Heusler TaCo₂Ga (110) surface, slab thickness = 8.3 Å by GGA-PBEsol (remark: doubtful) → net magnetization 0.02 μ_B/atom
Co4 Pd1 Sc5 (#123) by EV93 → DOS near EF (about ±0.2 eV) 0.620 states/eV per atom
Al1 Nb1 Ni2 (#123), substitutional Au impurity at the Ni site (Au_Ni), 12.5% Au-doped by SG4 → DOS near EF (about ±0.4 eV) 0.713 states/eV per atom
TiAuZn2, (110) film, about 9 Å thick by HSEsol → electron work function 4.65 eV
Nb2VS6 (Cm) by r²SCAN+rVV10 (remark: doubtful: it includes the strain energy of another functional's geometry) → formation energy from the elements -1.24 eV per atom
Cu1 Ni1 (001) surface (#141), slab thickness = 15.7 Å by AM05 (remark: doubtful: it includes the strain energy of another functional's geometry) → specific surface energy 2.56 J/m2
Ag1 Al1 Se1 Te1 (#24) by HSE → average distance from Te to its 4 nearest neighbors 2.708 angstrom
Co4 N1 (#221), substitutional Mg impurity at the Co site (Mg_Co) (12-fold site), 6.25% Mg-doped by GGA-PBEsol → DOS near EF (about ±0.4 eV) 1.088 states/eV per atom, near-EF spin polarization -59.95 %, net magnetic moment of the simulation cell (spin only) 21.62 μB, largest local spin magnetic moment μ_spin 1.978 μB
Pt1 S4 V1 (#12) by PBEsol+DMFT → maximum long-time d-shell magnetic moment in the paramagnetic phase 0.714 μB, largest instantaneous d-shell magnetic moment 1.902 μB, quasiparticle mass renormalisation 1.617
Ca3 Mg2 Zn2, thin film exposing the (100) face, film thickness ~11 Å, plane indexed on the ordered lattice, In replacing the outermost Mg atoms by DFT-LDA → DOS near EF (about ±0.2 eV) 0.873 states/eV per atom
ordered In₀.₈Ga₀.₂N (#44), neutral In self-interstitial (Inᵢ), 30-site supercell by r²SCAN → calculated electronic gap between occupied and empty levels 0.000 eV
anti-NiAs-type RhB, neutral vacancy on the B sublattice (V_B), 32-site supercell by GGA-PBEsol → DOS near EF (about ±0.4 eV) 0.222 states/eV per atom
Ge6 S1 Se2 Te3 (#1), neutral vacancy on the Te sublattice (V_Te) (site 1 of 3), 24-atom supercell, referenced to the pure elements by DFT-LDA (remark: doubtful: it includes the strain energy of another functional's geometry) → defect formation energy 2.50 eV
Cs3 Sb1 Te3 (#160), substitutional Ge impurity at the Sb site (Ge_Sb), 1 of 4 replaced by MACE-MPA-0+D3(BJ) (machine-learned potential) → substitution energy 0.36 eV
Ag1 Ba1 La1 S3 (#11), neutral S antisite on the Ag site (S_Ag), 24-site supercell by r²SCAN → mean outward displacement of first-shell atoms from the defect site 0.138 angstrom, largest host-atom relaxation distance 0.868 angstrom
melilite-type Ba₂CuGe₂O₇ by GGA-PBEsol → largest local spin magnetic moment μ_spin 0.607 μB